Simulation summary

ZrMn$_2$CSi (Cmcm, no. 63), B incorporated on the C sublattice (B$_{C}$), 1 in every 6 substituted by HSE → electronic DOS in a window of about ±0.4 eV centered on the Fermi energy 0.379 states/eV per atom, spin polarization near E$_F$ 20.71 %, net spin magnetic moment per cell 24.18 Bohr magnetons, highest spin magnetic moment among all atomic sites 2.174 Bohr magnetons
hexagonal PdTe, Mg incorporated on the Pd sublattice (Mg$_{Pd}$), 1 in every 16 substituted by PET-OMat-S (machine-learned potential) → substitution energy E$_{sub}$ -0.51 eV
Cu$_2$AgPd$_3$(10$\bar{1}$0) slab (P$\bar{3}$m1, no. 164), 7.1 Å thick layer by r2SCAN+SOC → WF 4.77 eV
Zn$_2$Au$_2$Mg$_3$ (Cmmm, no. 65), neutral Au vacancy (V$_{Au}$), 28-site supercell, all Δμ = 0 relative to the elemental phases by GGA-PBEsol → E$_f$ 1.63 eV